Simulation summary

Calculations on the reaction W(CO)6 → W(CO)5* + CO on amorphous SiO2 with 4.1 OH per nm² (1.45 nm² cell) with rev-vdW-DF2//r2SCAN+rVV10 (remark: not checked against measurements; one patch of a glass that a learned potential made; the slab has a lower form) yield a ΔE<sub>rxn</sub> (separated reactants → adsorbed products) of 0.46 eV, a net reaction energy with reactants and products at infinite separation of 0.54 eV and an energy cost of desorbing the volatile by-product of 0.09 eV. Calculations on MoOCl<sub>4</sub> on the (110) surface of molybdenum precovered with 23.2 boron atoms per nm² (A = 1.12 nm²) with r2SCAN+rVV10//rev-vdW-DF2 (remark: the same calculation in rev-vdW-DF2 missed its lab check on clean surfaces; an adsorbed state may be short-lived) yield an adsorption energy, with more negative values meaning stronger binding of -2.38 eV. Calculations on substitutional C next to interstitial Cr in elemental silicon (Cs geometry, charge q = 0) with DFT-r2SCAN (remark: further local modes may be missing) yield an average C–Si bond length (3 bonds of the defect C, 64-site supercell, single k-point) of 1.945 Å and a net integrated spin magnetization of 4 μ_B. Calculations on an O atom (bonded to 1 In, 1 Ga and 1 Zn; 3.14 Å from the defect) at an O vacancy holding one H (charge +1; as H on metal; the missing O was bonded to 2 In, 1 Ga and 1 Zn; nearest metals Ga at 1.7 Å, Zn at 2.0 Å, In at 2.6 Å, In at 2.9 Å and Ga at 3.2 Å) in reduced-density amorphous InGaZnO<sub>4</sub> (ρ = 5.53 g cm⁻³) with LAK on r2SCAN geometries (remark: such values missed their lab check; a learned potential made the glass) yield a NQCC C_Q for ¹⁷O of 5.22 MHz. With ωB97M-V without VV10//ωB97X-D3(BJ), we obtain for gaseous TaOF2 (name: difluorooxotantalum) (remark: not checked against measurements) an electronic contribution to the mean static polarizability of 6.39 Å3. With PBE0-D3(BJ)/SMD//B3LYP-D4, we obtain for the combined attack of HF(aq) and H<sub>3</sub>O⁺(aq) that cleaves the Si–N bond in silicon nitride modeled as the cluster SiF<sub>3</sub>-N(SiH<sub>3</sub>)<sub>2</sub> (with 3 extra water molecules treated explicitly, 1 mol L⁻¹ preassembled etchant, via an associative pathway) (remark: this method missed its lab check; ωB97M-V's Si-N barriers are far below those from measured etch rates) an activation free energy at 25 °C (largest rise from the reactants or any earlier minimum) of 53.9 kJ/mol and a decadic logarithm of the Eyring–Polanyi rate per bond in s⁻¹ at 25 °C with the pre-formed etchant complex at 1 mol dm⁻³ of 3.3. Calculations on Ti(NH<sub>2</sub>)Br<sub>3</sub>* + H* → Ti(NH<sub>2</sub>)Br<sub>2</sub>* + HBr* on TiN(100) (N/Ti termination) with harmonic transition-state theory on r2SCAN+rVV10//rev-vdW-DF2 (remark: the same calculation in rev-vdW-DF2 missed its lab check on barriers; freeing the products takes more than this barrier; only an estimate, as no saddle converged; a reactant or product has no intact minimum) yield a common logarithm of the rate constant of the forward reaction in s⁻¹ per site, at 200 °C and unit coverages of -11.0, a common logarithm of the rate constant of the forward reaction in s⁻¹ per site, at 300 °C and unit coverages of -6.5 and a common logarithm of the rate constant of the forward reaction in s⁻¹ per site, at 400 °C and unit coverages of -3.3. Calculations on the reaction Mo(N(CH3)2)(NH2)* → Mo(HN(CH3)2)(NH)* on Mo/N-terminated β-Mo2N(001) with rev-vdW-DF2 (remark: this method puts whole depositions too far uphill) yield an energy change of the surface reaction, each species adsorbed on its own of 0.88 eV.